First-principles data

Within HSE06 + SOC, mobile holes (h⁺) in langasite-type Ba3Ga3TaSi2O14 is found to have a Seebeck coefficient at 300 K (doping 1e+18 per cm³) of 697 μV/K, a Seebeck coefficient at 300 K (doping 1e+19 per cm³) of 498 μV/K, a Seebeck coefficient at 300 K (doping 1e+20 per cm³) of 301 μV/K and a Seebeck coefficient at 300 K (doping 1e+21 per cm³) of 110 μV/K. Within HSE06 + SOC, n-type carriers in Sr2Ca3Sb4 [P21/c, no. 14] is found to have a Seebeck coefficient at 300 K (doping 1e+18 per cm³) of -682 μV/K, a Seebeck coefficient at 300 K (doping 1e+19 per cm³) of -484 μV/K, a Seebeck coefficient at 300 K (doping 1e+20 per cm³) of -285 μV/K and a Seebeck coefficient at 300 K (doping 1e+21 per cm³) of -89 μV/K.